DFT results

DFT-PBEsol run on LaZn2As2, (10-11)-oriented film, about 10 Å thick (on the ordered crystal's own axes), with Mg for the outermost Zn finished: mean NN distance = 2.612 Å, geometric thickness (center to center of the outermost atoms) = 8.333 Å, nearest-neighbor distance between a substituted site and the rest of the film = 2.517 Å
DFT-PBEsol run on Hf2CSe in R3m, (11-20) slab, 6.8 Å film finished: DOS near E_F (about ±0.2 eV) = 0.444 states/eV per atom